Computed values

| formula | symmetry | system | functional | remark | result |
|---|---|---|---|---|---|
| rhombohedral GaInSSe | R3m, no. 160 | isolated sheet, 1 layer | PBE+D3(BJ) | doubtful | ionization energy 5.9 eV |
| trigonal Sn2TiSe6 | P-3m1, no. 164 | In incorporated on the Sn sublattice, 1 in 8 | PBE+D3(BJ) | - | largest spin moment on one atom 0.074 μB |